compound	space group	system	theory	remark	ionization energy [eV]
lead monotelluride	-	(010) film, about 8 Å thick, with Se for the outermost Te	HSEsol	-	5.20
ZnI2O6	P3	sheet, 2 layers	PBEsol+D3	doubtful	5.16
ordered GaSe0.5S0.5	-	neutral vacant S site in a sheet, 36-atom cell	HSE06	doubtful: the k-mesh, or the interpolation on it, may be too coarse	5.93
Y2ScAlO6	P-6m2, hexagonal	(11-20) slab, 3.5 Å film	r2SCAN	-	6.14